{"compound": "tetragonal TiMnRh2", "space_group": "P4/mmm", "method": "DFT (r2SCAN)", "Ti-site Vzz [×10²¹ V/m²]": 1.60, "η of the EFG at Ti": 0.00, "absolute value of eQV_zz/h at the titanium nucleus [MHz]": 9.57, "highest ν_NQR(Ti) [MHz]": 2.05, "Mn-site Vzz [×10²¹ V/m²]": 0.56, "η of the EFG at Mn": 0.00}
{"compound": "LiV2B6", "space_group": "P6/mmm", "method": "DFT (r2SCAN)", "Li-site Vzz [×10²¹ V/m²]": 0.02, "V-site Vzz [×10²¹ V/m²]": 2.99, "η of the EFG at V": 0.00, "absolute value of eQV_zz/h at the vanadium nucleus [MHz]": 3.76, "highest ν_NQR(V) [MHz]": 0.807, "B-site Vzz [×10²¹ V/m²]": 0.82}
{"compound": "Ni2RhAl3", "space_group": "P4/mmm", "method": "DFT (r2SCAN)", "Ni-site Vzz [×10²¹ V/m²]": -0.82, "η of the EFG at Ni": 0.00, "absolute value of eQV_zz/h at the nickel nucleus [MHz]": 3.19, "highest ν_NQR(Ni) [MHz]": 1.60, "Rh-site Vzz [×10²¹ V/m²]": 3.06, "η of the EFG at Rh": 0.00}
{"compound": "triclinic CaCu(CO3)2", "space_group": "P-1", "method": "r2SCAN+U", "Ca-site Vzz [×10²¹ V/m²]": -2.39, "η of the EFG at Ca": 0.84, "absolute value of eQV_zz/h at the calcium nucleus [MHz]": 2.36, "highest ν_NQR(Ca) [MHz]": 0.467, "Cu-site Vzz [×10²¹ V/m²]": -18.8, "η of the EFG at Cu": 0.02}
{"compound": "monoclinic Sr2ZrIrO6", "space_group": "P21/c", "method": "DFT (r2SCAN)", "Sr-site Vzz [×10²¹ V/m²]": -3.28, "η of the EFG at Sr": 0.68, "absolute value of eQV_zz/h at the strontium nucleus [MHz]": 24.2, "highest ν_NQR(Sr) [MHz]": 3.87, "Zr-site Vzz [×10²¹ V/m²]": 0.53, "η of the EFG at Zr": 0.68}
{"compound": "monoclinic La3Ga2Ge4", "space_group": "C2/m", "method": "DFT (r2SCAN)", "Ga-site Vzz [×10²¹ V/m²]": -3.53, "η of the EFG at Ga": 0.13, "absolute value of eQV_zz/h at the gallium nucleus [MHz]": 14.6, "highest ν_NQR(Ga) [MHz]": 7.32}
{"compound": "monoclinic CoV2O6·4H2O", "space_group": "C2/c", "method": "r2SCAN+U", "Co-site Vzz [×10²¹ V/m²]": 9.53, "η of the EFG at Co": 0.65, "absolute value of eQV_zz/h at the cobalt nucleus [MHz]": 96.7, "highest ν_NQR(Co) [MHz]": 19.8, "V-site Vzz [×10²¹ V/m²]": -3.80, "η of the EFG at V": 0.06}
{"compound": "orthorhombic TlAlVF6", "space_group": "Imma", "method": "r2SCAN+U", "Tl-site Vzz [×10²¹ V/m²]": -5.92, "η of the EFG at Tl": 0.12, "Al-site Vzz [×10²¹ V/m²]": 1.26, "η of the EFG at Al": 0.02, "absolute value of eQV_zz/h at the aluminum nucleus [MHz]": 4.46, "highest ν_NQR(Al) [MHz]": 1.34}
{"compound": "monoclinic K2MoBr4Cl2", "space_group": "C2/m", "method": "r2SCAN+U+rVV10", "Cl-site Vzz [×10²¹ V/m²]": 10.3, "η of the EFG at Cl": 0.61, "absolute value of eQV_zz/h at the chlorine nucleus [MHz]": 20.4, "highest ν_NQR(Cl) [MHz]": 10.8}
{"compound": "orthorhombic CrFe2AlB4", "space_group": "Pmmm", "method": "DFT (r2SCAN)", "Al-site Vzz [×10²¹ V/m²]": -1.19, "η of the EFG at Al": 0.61, "absolute value of eQV_zz/h at the aluminum nucleus [MHz]": 4.21, "highest ν_NQR(Al) [MHz]": 1.19}
{"compound": "rhombohedral KNa2TlF6", "space_group": "R3", "method": "DFT (r2SCAN)", "K-site Vzz [×10²¹ V/m²]": 1.75, "η of the EFG at K": 0.00, "absolute value of eQV_zz/h at the potassium nucleus [MHz]": 2.56, "highest ν_NQR(K) [MHz]": 1.28, "Tl-site Vzz [×10²¹ V/m²]": 2.34, "η of the EFG at Tl": 0.00}
{"compound": "monoclinic C6H5NO2S3", "space_group": "P21/c", "method": "r2SCAN+rVV10", "N-site Vzz [×10²¹ V/m²]": -7.66, "η of the EFG at N": 0.17, "absolute value of eQV_zz/h at the nitrogen nucleus [MHz]": 3.79, "highest ν_NQR(N) [MHz]": 3.00}
{"compound": "orthorhombic LaTeBr", "space_group": "Pnma", "method": "r2SCAN+rVV10", "La-site Vzz [×10²¹ V/m²]": 1.02, "η of the EFG at La": 0.37, "absolute value of eQV_zz/h at the lanthanum nucleus [MHz]": 5.11, "highest ν_NQR(La) [MHz]": 1.08, "Te-site Vzz [×10²¹ V/m²]": -8.21, "η of the EFG at Te": 0.16}
{"compound": "monoclinic KMnAmWO6", "space_group": "P21", "method": "r2SCAN+U", "K-site Vzz [×10²¹ V/m²]": 1.62, "η of the EFG at K": 0.28, "absolute value of eQV_zz/h at the potassium nucleus [MHz]": 2.37, "highest ν_NQR(K) [MHz]": 1.20, "Mn-site Vzz [×10²¹ V/m²]": -0.63, "η of the EFG at Mn": 0.66}
{"compound": "PrNiB4", "space_group": "I4/mmm", "method": "DFT (r2SCAN)", "Ni-site Vzz [×10²¹ V/m²]": -3.36, "η of the EFG at Ni": 0.90, "absolute value of eQV_zz/h at the nickel nucleus [MHz]": 13.2, "highest ν_NQR(Ni) [MHz]": 7.43}
{"compound": "rhombohedral Mg2CoCr3S8", "space_group": "R-3m", "method": "DFT (r2SCAN)", "Mg-site Vzz [×10²¹ V/m²]": 0.079, "η of the EFG at Mg": 0.00, "absolute value of eQV_zz/h at the magnesium nucleus [MHz]": 0.379, "highest ν_NQR(Mg) [MHz]": 0.114, "Co-site Vzz [×10²¹ V/m²]": -0.49, "η of the EFG at Co": 0.00}
{"compound": "orthorhombic Sr2LaAg3", "space_group": "Cmmm", "method": "DFT (r2SCAN)", "La-site Vzz [×10²¹ V/m²]": -0.83, "η of the EFG at La": 0.70, "absolute value of eQV_zz/h at the lanthanum nucleus [MHz]": 4.14, "highest ν_NQR(La) [MHz]": 0.842}
{"compound": "monoclinic SrAlCr2O8", "space_group": "Cm", "method": "r2SCAN+U", "Sr-site Vzz [×10²¹ V/m²]": -10.4, "η of the EFG at Sr": 0.04, "absolute value of eQV_zz/h at the strontium nucleus [MHz]": 76.4, "highest ν_NQR(Sr) [MHz]": 12.7, "Al-site Vzz [×10²¹ V/m²]": -0.34, "η of the EFG at Al": 0.03}
{"compound": "monoclinic FeMoO4", "space_group": "P2/c", "method": "r2SCAN+U", "Fe-site Vzz [×10²¹ V/m²]": 18.2, "η of the EFG at Fe": 0.04, "Mo-site Vzz [×10²¹ V/m²]": 9.38, "η of the EFG at Mo": 0.81, "absolute value of eQV_zz/h at the molybdenum nucleus [MHz]": 4.99, "highest ν_NQR(Mo) [MHz]": 1.36}
{"compound": "orthorhombic YZr3Ir2", "space_group": "Pmc21", "method": "DFT (r2SCAN)", "Y-site Vzz [×10²¹ V/m²]": 1.14, "η of the EFG at Y": 0.46}
{"compound": "monoclinic K6GaBi3", "space_group": "P21/m", "method": "r2SCAN+rVV10", "Ga-site Vzz [×10²¹ V/m²]": 11.9, "η of the EFG at Ga": 0.22, "absolute value of eQV_zz/h at the gallium nucleus [MHz]": 49.2, "highest ν_NQR(Ga) [MHz]": 24.8}
{"compound": "rhombohedral K2NaPu3O12", "space_group": "R-3m", "method": "r2SCAN+U", "K-site Vzz [×10²¹ V/m²]": 0.153, "η of the EFG at K": 0.01, "absolute value of eQV_zz/h at the potassium nucleus [MHz]": 0.222, "highest ν_NQR(K) [MHz]": 0.111, "Na-site Vzz [×10²¹ V/m²]": 0.098, "η of the EFG at Na": 0.00}
{"compound": "orthorhombic SrTa2F11", "space_group": "Ibam", "method": "DFT (r2SCAN)", "Sr-site Vzz [×10²¹ V/m²]": -1.67, "η of the EFG at Sr": 0.19, "absolute value of eQV_zz/h at the strontium nucleus [MHz]": 12.3, "highest ν_NQR(Sr) [MHz]": 2.05, "Ta-site Vzz [×10²¹ V/m²]": 24.1, "η of the EFG at Ta": 0.69}
{"compound": "tetragonal Sc4TiZn5", "space_group": "P4/mmm", "method": "DFT (r2SCAN)", "Ti-site Vzz [×10²¹ V/m²]": 0.90, "η of the EFG at Ti": 0.97, "absolute value of eQV_zz/h at the titanium nucleus [MHz]": 5.35, "highest ν_NQR(Ti) [MHz]": 1.03}
{"compound": "hexagonal Zr6Sn2P", "space_group": "P-62m", "method": "DFT (r2SCAN)", "Sn-site Vzz [×10²¹ V/m²]": 9.64, "η of the EFG at Sn": 0.00, "P-site Vzz [×10²¹ V/m²]": -2.18, "η of the EFG at P": 0.00}
{"compound": "orthorhombic La2Zn3Sn", "space_group": "Fmmm", "method": "DFT (r2SCAN)", "Sn-site Vzz [×10²¹ V/m²]": -3.32, "η of the EFG at Sn": 0.25}
{"compound": "tetragonal LaYZn2As2O2", "space_group": "P4mm", "method": "DFT (r2SCAN)", "La-site Vzz [×10²¹ V/m²]": 6.17, "η of the EFG at La": 0.00, "absolute value of eQV_zz/h at the lanthanum nucleus [MHz]": 30.8, "highest ν_NQR(La) [MHz]": 6.59, "Y-site Vzz [×10²¹ V/m²]": 10.5, "η of the EFG at Y": 0.00}
{"compound": "triclinic C6H18Cl4CoN2", "space_group": "P-1", "method": "r2SCAN+rVV10", "Co-site Vzz [×10²¹ V/m²]": 1.21, "η of the EFG at Co": 0.61, "absolute value of eQV_zz/h at the cobalt nucleus [MHz]": 12.3, "highest ν_NQR(Co) [MHz]": 2.54}
{"compound": "orthorhombic La3Pd2Cu9", "space_group": "Immm", "method": "DFT (r2SCAN)", "Pd-site Vzz [×10²¹ V/m²]": -4.07, "η of the EFG at Pd": 0.53, "absolute value of eQV_zz/h at the palladium nucleus [MHz]": 64.9, "highest ν_NQR(Pd) [MHz]": 18.6}
{"compound": "tetragonal Y2CuZn", "space_group": "P4/mmm", "method": "DFT (r2SCAN)", "Y-site Vzz [×10²¹ V/m²]": 0.08, "η of the EFG at Y": 0.00, "Cu-site Vzz [×10²¹ V/m²]": -0.14, "η of the EFG at Cu": 0.00, "absolute value of eQV_zz/h at the copper nucleus [MHz]": 0.761, "highest ν_NQR(Cu) [MHz]": 0.380}
{"compound": "triclinic C13H12BF2N3", "space_group": "P-1", "method": "r2SCAN+rVV10", "B-site Vzz [×10²¹ V/m²]": -0.45, "η of the EFG at B": 0.07, "absolute value of eQV_zz/h at the boron nucleus [MHz]": 0.441, "highest ν_NQR(B) [MHz]": 0.221}
{"compound": "CaAu5In", "space_group": "I-4m2", "method": "DFT (r2SCAN)", "Ca-site Vzz [×10²¹ V/m²]": -0.01, "In-site Vzz [×10²¹ V/m²]": -6.65, "η of the EFG at In": 0.00, "absolute value of eQV_zz/h at the indium nucleus [MHz]": 124, "highest ν_NQR(In) [MHz]": 20.7}